Q: What does transition-state theory on HSE06-D3(BJ)//r²SCAN+rVV10 give for the reaction GaCH3(g) + H* → GaH(CH3)* (insertion in a surface bond) at a surface Si atom on H:Si(001)-2×1 (2.36 nm² surface cell) (remark: not checked against measurements)?
A: The base-10 logarithm of the forward reaction rate constant (s⁻¹) from the adsorbed complex at 800 °C is 7.5 and the base-10 logarithm of the forward reaction rate constant (s⁻¹) from the adsorbed complex at 1000 °C is 8.2.

Task: estimate the transition-state theory on HSE06-D3(BJ)//r²SCAN+rVV10 result for the etch step (*NH)(*O)2SiF + HF(g) + H2O(g) → (*NH)(*O)SiF2 + *OH + H2O(g) (HF breaking the Si-O back bond, with H2O as the proton's relay; NH in place of one of the site's O neighbours) on SiO$_{2}$(101) surface in the α-cristobalite phase with a silanol number of 4.9 OH/nm² (single silanols) (1.63 nm² supercell) (remark: r2SCAN+rVV10 missed its lab check on barriers; the products lie above the transition state).
Answer: log10 k (k in s⁻¹, reaction from the adsorbed state, 25 °C) -10.2, log10 k (k in s⁻¹, reaction from the adsorbed state, 250 °C) -0.9 and log10 k (k in s⁻¹, reaction from the adsorbed state, 600 °C) 4.0

Q: What does transition-state theory on rev-vdW-DF2//r²SCAN+rVV10 give for the reaction H* + H* → H2(g) (recombinative desorption) at the two atoms of the upper terrace's last dimer (Si-H and Ge-H) on 2×1-reconstructed Si(001) with rebonded SB steps and no spectator adsorbates (surface cell area 4.73 nm²) (remark: r2SCAN+rVV10 missed its lab check on barriers; the steps were kept buckled, though a level form with spins is lower in some methods)?
A: The log10(k/s⁻¹) at 400 °C is -0.4, the log10(k/s⁻¹) at 600 °C is 2.8, the log10(k/s⁻¹) at 800 °C is 4.8 and the log10(k/s⁻¹) at 1000 °C is 6.2.